DFT results

Mg8Cd23SiSe32 (P-42m) was studied in HSEsol, where its formation energy equals -0.9 eV per atom.
Within r2SCAN, Rb3TcN3 (P21/c) is found to have a formation energy of -0.3 eV per atom.
Within r2SCAN+rVV10, Ba3ZrO5 (I4/mcm) is found to have a formation energy of -3.2 eV per atom.
Within r2SCAN+rVV10, CrNi5 (Cmmm) is found to have a formation energy of 0.0 eV per atom.
Within HSE06, CuGeAsS (Cc) is found to have a formation energy of -0.2 eV per atom.
Within r2SCAN, La5Sn2O12 (C2/m) is found to have a formation energy of -3.0 eV per atom.
Within r2SCAN, Pd2CdSi (Cmcm) is found to have a formation energy of -0.5 eV per atom.
NiIn8As7S32 (C2) was studied in r2SCANh, where its formation energy equals -0.3 eV per atom.
Within r2SCAN, Y5UN6 (C2/m) is found to have a formation energy of -1.9 eV per atom.
SrZrTeO6 (P312) was studied in r2SCAN, where its formation energy equals -2.6 eV per atom.
Within r2SCAN+U, BaAg2O4 (I41/a) is found to have a formation energy of -1.2 eV per atom.
Ag16Cd7RhGe8Te8Se24 (P1) was studied in r2SCAN+rVV10, where its formation energy equals -0.3 eV per atom.
Mo26Ga (Im-3m) (non-spin-polarized) was studied in r2SCAN, where its formation energy equals 0.0 eV per atom.
Within r2SCAN+rVV10, ordered CuInTe0.5S1.5 (C2) is found to have a formation energy of -0.5 eV per atom.
Within r2SCAN, V4SiSb2 (I4/mcm) is found to have a formation energy of -0.4 eV per atom.
AgMg8Al15O32 (R-3m) was studied in r2SCAN, where its formation energy equals -3.1 eV per atom.
Within r2SCAN, LiZrGa2 (P4/mmm) is found to have a formation energy of -0.5 eV per atom.
Within r2SCAN, Ni4CuZn3 (I4/mmm) is found to have a formation energy of -0.2 eV per atom.
Within r2SCAN, FePd2Pt2 (C2/m) is found to have a formation energy of -0.2 eV per atom.
Within HSE06+D3, CuPt-type In0.5Ga0.5P is found to have a formation energy of -0.4 eV per atom.
chalcopyrite CuBS2 was studied in r2SCAN+rVV10, where its formation energy equals -0.5 eV per atom.
Ti3PtC (Cmcm) was studied in r2SCAN, where its formation energy equals -0.9 eV per atom.
Within r2SCAN, Pd5Se2 (C2/c) is found to have a formation energy of -0.2 eV per atom.
Within r2SCAN, Fe5(PO4)4 (P-1) is found to have a formation energy of -2.0 eV per atom.
Rb2AgVTe4 (Fddd) was studied in r2SCAN, where its formation energy equals -0.7 eV per atom.
Within r2SCAN+U, BiMgVO5 (P21/c) is found to have a formation energy of -2.3 eV per atom.
Within r2SCAN, Ti2CuSi2 (P4/mnc) is found to have a formation energy of -0.6 eV per atom.
Within r2SCANh, YIn7Si8O28 (C2) is found to have a formation energy of -2.7 eV per atom.
Zr3O2 (P63/mmc) (non-spin-polarized) was studied in r2SCAN+rVV10, where its formation energy equals -2.2 eV per atom.
luzonite-type In0.25Ga0.75P was studied in HSE06, where its formation energy equals -0.5 eV per atom.
Within r2SCAN, beta-MoB2 (R-3m) is found to have a formation energy of -0.4 eV per atom. In the lab, MoB2 (hexagonal, P6/mmm) shows a formation enthalpy of -96.2 kJ/mol (298 K).
β-BaZrF6 was studied in r2SCAN, where its formation energy equals -4.2 eV per atom.